According to DFT-HSE06, PtK2S2 (space group Immm, orthorhombic) (+3% biaxial strain parallel to (010), zero out-of-plane strain) has a computed band-gap energy of 2.3 eV.
At the DFT (LDA) level, Be2Pb3S3Se2 (space group R-3m) shows a density of states N(E) averaged over approximately EF ± 0.2 eV of 0.103 states/eV per atom.